Calculated properties

## ZrB2 [P6/mmm], Y diffusing by the vacancy mechanism, on Zr's site, paired with a vacancy of Zr
PBEsol on r2SCAN geometries results
remark: not checked against measurements; activation energies built on it missed their lab check
in-plane migration barrier, (001) plane: 6.09 eV
upper bound on the migration barrier for three-dimensional diffusion: 8.85 eV
peak energy of the highest impurity–vacancy exchange step, measured from the most strongly bound impurity–vacancy pair: 4.86 eV

## diffusion of the interstitial B along the (112)[1-10] symmetric tilt grain boundary in θ-CuAl2
r²SCAN results
remark: not checked against measurements
energy barrier to migration along [1-10]: 1.05 eV
energy barrier to migration along [11-1]: 0.86 eV
lowest-direction migration energy relative to bulk: 0.57 eV
migration barrier in the easiest direction minus the bulk's, plus the segregation energy: 0.58 eV

## diffusion of the Ir self-interstitial along the coincidence interface of IrAl(110) with O-terminated α-quartz SiO2(0001), matched at 10:6 surface cells, rotated by 0°, SiO2 strained by 1.4% and -0.6%
RPBE results
remark: the same calculation in r2SCAN missed its lab check; an idealized interface; metastable, as the host can rebuild around the defect
energy barrier to migration along [001]: 1.33 eV
energy barrier to migration along [1-10]: 1.04 eV
lowest-direction migration energy relative to bulk: 0.47 eV
migration barrier in the easiest direction minus the bulk's, plus the segregation energy: -4.99 eV

## V2AlC [P6_3/mmc], Pt(i) migration
RPBE on r2SCAN geometries results
remark: not checked against measurements
in-plane migration barrier, (001) plane: 0.30 eV
upper bound on the migration barrier for three-dimensional diffusion: 9.27 eV
dissolution energy of Pt at the rate-limiting saddle point (reference: bulk platinum): 1.85 eV

## NbC [Fm-3m], Ga(i) migration
PBEsol on r2SCAN geometries results
remark: not checked against measurements; the ideal crystal is unstable in this method
migration barrier in all three dimensions: 3.09 eV
dissolution energy of Ga at the rate-limiting saddle point (reference: bulk gallium): 10.29 eV
energy of the true interstitial relative to the lowest-energy configuration, in which it occupies a host site: 0.75 eV
Em for the direct interstitial mechanism, solute never residing on a host site: 2.35 eV

## TiAl3 [I4/mmm], Cd diffusing by the vacancy mechanism, on Al's site, paired with a vacancy of Al
r²SCAN results
remark: not checked against measurements; an upper bound; activation energies built on it missed their lab check
in-plane migration barrier, (001) plane: 1.08 eV
upper bound on the migration barrier for three-dimensional diffusion: 1.61 eV
peak energy of the highest impurity–vacancy exchange step, measured from the most strongly bound impurity–vacancy pair: 0.91 eV

## TaN [P-62m], Os diffusing by the vacancy mechanism, on Ta's site, paired with a vacancy of Ta
RPBE on r2SCAN geometries results
remark: not checked against measurements; activation energies built on it missed their lab check
activation energy for migration in the [001] direction: 3.30 eV
upper bound on the migration barrier for three-dimensional diffusion: 4.73 eV
peak energy of the highest impurity–vacancy exchange step, measured from the most strongly bound impurity–vacancy pair: 2.22 eV

## the Ni adatom on Ni/Si-terminated δ-Ni2Si(011), ideal cut, lowest-energy termination
PBEsol results
remark: the same calculation in r2SCAN missed its lab check on pure metals' adatoms; a lower path may exist; may depend on the cell's size; this ideal face wouldn't be stable in equilibrium
migration energy Em for motion across [100]: 1.15 eV